DFT results

Within phonons at Γ and the response to a field (r²SCAN), CaAl2Sb2O7 (space group R32) is found to have a low-frequency dielectric constant used as input to AMSET of 8.2 and an effective polar-optical-phonon (POP) energy of 51 meV.
YAgTe2 (space group P-421m) was studied in ensemble Monte Carlo (on r²SCAN's valleys corrected by HSE06), where its electron velocity roll-off from the peak field Ep to 2E_p equals 26 %, its peak electron drift velocity equals 0.57 10⁷ cm/s, its field required for 90% of maximum electron velocity equals 75 kV/cm, its electron mobility parallel to the electric field (Monte Carlo) equals 83 cm²/(V s), its field E_peak of maximum electron drift velocity equals 110 kV/cm and its average electron energy at 20 kV/cm equals 0.044 eV.
Within DFT-r2SCAN, La4AuTe3 (space group Pm-3m) is found to have a crystal density of 7.05 g/cm3, an atomisation energy per atom of 4.79 eV atom⁻¹ and a DOS(EF) of 0.83 per eV per atom.
BaSr2O3 (space group P-3m1) (wavelength: 248, thickness: 2000, diameter: 80, bias: 5, gap: G0W0, bands: semilocal) was studied in AMSET (on r²SCAN's bands), where its electron mobility (μe) in the PD equals 30.2 cm²/(V s) and its μh (photodiode) equals 4.4 cm²/(V s).